DFT results

Within r2SCAN+U, Ca1 Cl6 K1 Np1 in P-31c is found to have a net spin moment of 0.4 Bohr magnetons per atom.
Sb1 Se6 Zr2 in C2/m was studied in r2SCAN+rVV10, where its unscreened plasma energy of the conduction electrons equals 1.64 eV, its minimum unscreened ħω_p over polarizations equals 0.79 eV, its lowest plasmon energy equals 18.23 eV, its solar-weighted absorptance of an optically thick sample equals 66 %, its visible light transmission (VLT) through a 10 nm film equals 54 % and its width of the photon-energy range with hyperbolic dispersion equals 0.05 eV.
Within DFT-r2SCAN, Ag1 La2 Mg4 Pd1 in Amm2 is found to have an absorption cross section per unit volume of a small sphere in water from 400 to 700 nm of 22 μm²/μm³ and an absorption cross section per unit volume of a small sphere in water from 700 to 1350 nm of 4.7 μm²/μm³.
Within DFT-r2SCAN, Ag12 Ga5 Sr2 in R-3m is found to have a width of the photon-energy range with hyperbolic dispersion of 0.00 eV and an average interband ε₂ between 800 and 2500 nm of 67.
As1 Mg1 Pd5 in P4/mmm was studied in DFT-r2SCAN, where its magnesium electric field gradient (V_zz) equals -0.11 ×10²¹ V/m², its η_Q(Mg) equals 0.00, its Mg quadrupolar coupling constant C_Q (absolute value) equals 0.533 MHz, its Mg NQR frequency ν_NQR (highest line) equals 0.160 MHz, its arsenic electric field gradient (V_zz) equals 0.98 ×10²¹ V/m² and its η_Q(As) equals 0.00.
SrIrAgGe in P4/nmm was studied in DFT-r2SCAN, where its stiffness matrix element C11 equals 132 GPa, its stiffness matrix element C12 equals 49.7 GPa, its stiffness matrix element C13 equals 38.0 GPa, its stiffness matrix element C33 equals 69.2 GPa, its stiffness matrix element C44 equals 8.5 GPa and its stiffness matrix element C66 equals 62.8 GPa.
Within DFT-r2SCAN, Cu7PS6 in P213 is found to have a formation energy per atom of -0.3 eV/atom.
Within r2SCAN shifted to the HSE06 gap, As2 O6 Sr1 in P-31m is found to have an ordinary refractive index at 589 nm of 1.82 and a refractive index for 589 nm light polarised parallel to the c-axis of 1.78.
Ni1 O6 Po1 Ra2 in R-3m was studied in r2SCAN+U, where its energy offset ΔE to the next same-spin valence band equals 0.15 eV.
Within DFT-r2SCAN, Ac2 Mg1 O6 Pb1 in P2_1/c is found to have a nearest-neighbour Mg–O distance of 2.10 angstrom, a nearest-neighbour Pb–O distance of 2.17 angstrom and a nearest-neighbour Ac–O distance of 2.50 angstrom.
Al1 Ga1 Ni2 Y2 in Pm was studied in DFT-r2SCAN, where its worst-axis ρ_0λ equals 20.3 ×10⁻¹⁶ Ω m².
Within DFT-r2SCAN, EuAs2O6 in P-31m is found to have a Eu-5d N(E_F) per eV per Eu atom of 0.002, a Eu-4f N(E_F) per eV per Eu atom of 2.18, an As-4s N(E_F) per eV per As atom of 0.007, an As-4p N(E_F) per eV per As atom of 0.001 and an O-2p N(E_F) per eV per O atom of 0.006.
Within r2SCAN+rVV10, P3 Se1 Te3 Y8 in R-3m is found to have a phosphorus electric field gradient (V_zz) of -0.41 ×10²¹ V/m², a η_Q(P) of 0.68, a tellurium electric field gradient (V_zz) of -3.77 ×10²¹ V/m², a η_Q(Te) of 0.02, a selenium electric field gradient (V_zz) of -0.93 ×10²¹ V/m² and a η_Q(Se) of 0.00.
Within r2SCAN+rVV10, Ag2 Ge1 Mg1 Te4 in I-42m is found to have a density-of-states mass of conduction electrons of 0.11 m0, a 300 K effective density of conduction-band states N_C of 9.1e+17 cm^-3, an energy distance from the lowest conduction band to the next of 1.45 eV, a m_h of 0.52 m0, a density-of-states mass m_d* for holes of 1.1 m0 and a hole effective density of states (Nv) at 300 K of 2.8e+19 cm^-3.
Ag1 Co1 Y4 in F-43m was studied in DFT-r2SCAN, where its Y-4d N(E_F) per eV per Y atom equals 1.14, its Co-3d N(E_F) per eV per Co atom equals 0.55 and its Ag-4d N(E_F) per eV per Ag atom equals 0.043.
As1 Ge1 Ni1 in Pmn2_1 was studied in DFT-r2SCAN, where its stiffness matrix element C44 equals 112 GPa, its stiffness matrix element C55 equals 41.9 GPa and its stiffness matrix element C66 equals 110 GPa.
Within DFT-r2SCAN, Al3 Cu1 Hf3 Pd2 in P-62m (remark: metallic, and in good metals electrons carry most of the heat) is found to have a B/G ratio of 2.80, a speed of longitudinal sound waves of 4.75 km/s, a v_t of 2.34 km/s, an average sound velocity of 2.62 km/s, a θ_D of 304 K and a theoretical minimum κ_L of 0.80 W/m-K.
Bi1 Ga1 Se3 in Ama2 was studied in r2SCAN+rVV10, where its Ga quadrupolar coupling constant C_Q (absolute value) equals 23.7 MHz and its Ga NQR frequency ν_NQR (highest line) equals 12.0 MHz.
Within DFT-r2SCAN, Ag15 Mg2 Sr2 in R-3m is found to have an avg. Bader charge (Sr) of 1.42 e, an avg. Bader charge (Mg) of 1.36 e and an avg. Bader charge (Ag) of -0.37 e.
Cu15 Si4 in I-43d was studied in DFT-r2SCAN, where its B_0 equals 164 GPa.
Within DFT-r2SCAN, Al1 Ga1 O3 in Pna2_1 is found to have an average Bader volume per Ga atom of 7.1 Å3, an average Bader volume per Al atom of 3.4 Å3 and an average Bader volume per O atom of 12.5 Å3.
Within r2SCAN+rVV10, ZnInF5·7H2O in P-1 is found to have an avg. Bader charge (Zn) of 1.46 e, an avg. Bader charge (In) of 2.18 e, an avg. Bader charge (O) of -1.27 e, an avg. Bader charge (H) of 0.65 e and an avg. Bader charge (F) of -0.78 e.
Within DFT-r2SCAN, Ca1 Ga1 Mg2 in P4/nmm is found to have an absorption cross section per unit volume of a small sphere in water from 400 to 700 nm of 19 μm²/μm³ and an absorption cross section per unit volume of a small sphere in water from 700 to 1350 nm of 3.9 μm²/μm³.
Within DFT-r2SCAN, C1 Li1 Pa1 Se1 in R-3m is found to have an effective mass of electrons in the (001) plane of 1.6 m0 and an electron m* (∥ c) of 0.93 m0.
Ag2GeAsSe4 in P1 was studied in DFT-r2SCAN, where its Im ε_inter at ħω = 3 eV equals 14 and its Im ε_inter at ħω = 5 eV equals 8.3.
As2 Gd1 Ni4 in P4_2/mnm was studied in DFT-r2SCAN, where its density of states at the Fermi energy equals 0.73 per eV per atom.
In1 O6 Ru1 Sr2 in C2/m was studied in DFT-r2SCAN, where its shear modulus μ equals 57.3 GPa, its elastic modulus (E) equals 154 GPa, its Poisson's coefficient ν equals 0.34, its density equals 6.21 g cm⁻³, its bulk modulus B equals 159 GPa and its universal anisotropy factor A_U equals 0.78.
B2 Gd2 Ge1 O8 in Pbcn was studied in DFT-HSE06, where its theoretical minimum vertical gap between the valence and conduction bands equals 6.67 eV.
Within DFT-r2SCAN, Ce1 Cs2 O4 Zn1 in I-4 is found to have an oxygen electric field gradient (V_zz) of 2.91 ×10²¹ V/m², a η_Q(O) of 0.88, an O quadrupolar coupling constant C_Q (absolute value) of 1.80 MHz and an O NQR frequency ν_NQR (highest line) of 0.487 MHz.
Ca2 N3 V1 in Cmce was studied in DFT-r2SCAN, where its per-atom electron population of the occupied V(3d) states equals 3.2, its centre of gravity of the occupied V 3d states with respect to the top of the valence band equals -3.03 eV, its per-atom electron population of the occupied N(2p) states equals 4.4 and its centre of gravity of the occupied N 2p states with respect to the top of the valence band equals -2.17 eV.
SrTaF7 in P21/m was studied in DFT-HSE06, where its theoretical energy band gap equals 7.9 eV.
Within DFT-r2SCAN, Ca1 Si1 Zn1 in Pnma is found to have an unscreened plasma energy of the conduction electrons of 1.89 eV, a minimum unscreened ħω_p over polarizations of 1.58 eV, a lowest plasmon energy of 13.97 eV, a solar-weighted absorptance of an optically thick sample of 50 %, a visible light transmission (VLT) through a 10 nm film of 16 % and a width of the photon-energy range with hyperbolic dispersion of 0.08 eV.